Task: estimate the r²SCAN+rVV10 result for cesium iodate (space group R3m, #160).
Answer: bulk modulus K 28 GPa

Task: estimate the r²SCAN+U result for TiNbO4 (space group Pnc2).
Answer: formation energy -3.1 eV atom⁻¹

Task: estimate the r²SCAN+rVV10 result for MgErRbBr6 (space group P312, #149) (remark: 4f moments left out).
Answer: net magnetic moment μ 0.0 Bohr magnetons per atom

Task: estimate the r²SCAN+U result for WVAlO6 (space group P4_2nm, #102).
Answer: calculated direct band gap 1.04 eV

Task: estimate the HSE result for ZnLa2RaTe5 (space group I4/mcm, #140).
Answer: calculated direct band gap 0.89 eV

Q: What does HSE give for LaSiP3 (space group Pna2_1, #33)?
A: The calculated Eg is 1.1 eV.

Q: What does r²SCAN give for the (11-20) face of Hf5Ge3B (space group P6_3/mcm, #193)?
A: The surface energy is 1.9 J/m^2.

Q: What does r²SCAN give for GaZnLi2 (space group P-43m, #215)?
A: The net magnetic moment μ is 0.0 Bohr magnetons per atom.

Q: What does r²SCAN give for AlAcLi2S4 (space group Ama2, #40)?
A: The formation energy is -1.8 eV atom⁻¹.

Task: estimate the r²SCAN result for CoThSb (space group F-43m, #216) (temperature: 300).
Answer: lattice thermal conductivity along the most conductive direction at room temperature (BTE, r2SCAN) 4.26 W m⁻¹ K⁻¹, isotopically pure average lattice thermal conductivity at room temperature (r2SCAN, BTE) 4.28 W m⁻¹ K⁻¹, Γ_4ph/Γ_total of heat-carrying phonons at room temperature (r2SCAN, BTE) 13.0 %, Λ at κ_cum/κL = 0.5 (r2SCAN phonon BTE, 300 K) 10.9 nm, r2SCAN phonon thermal conductivity in the a direction at room temperature from Boltzmann transport theory 4.26 W m⁻¹ K⁻¹ and component of the lattice thermal conductivity tensor along b at room temperature (DFT-r2SCAN, BTE) 4.26 W m⁻¹ K⁻¹

Q: What does r²SCAN give for Zr5KN6 (space group P-6m2, #187)?
A: The net magnetic moment μ is 0.0 Bohr magnetons per atom.

Q: What does r²SCANh give for Sc7Sb9S24 (space group P1, #1)?
A: The calculated Eg is 2.0 eV.

Q: What does r²SCAN give for Sc3O4 (space group I4/mmm, #139)?
A: The formation energy is -3.5 eV atom⁻¹.

Task: estimate the r²SCAN+rVV10 result for the (20-21) surface of KAu3SnSi2Te6 (space group P312).
Answer: surface energy 0.4 J/m^2

Task: estimate the r²SCAN result for the (010) face of HgCu2SiSe3S (space group Cm, #8).
Answer: surface energy 0.5 J/m^2

Task: estimate the r²SCANh result for GaMn2NiO6 (space group P1, #1) (remark: the magnetic order is undecided).
Answer: largest site-resolved magnetic moment 3.30 Bohr magnetons, magnetization 0.61 T and energy change from FM to the most stable non-FM ordering -25 meV per magnetic atom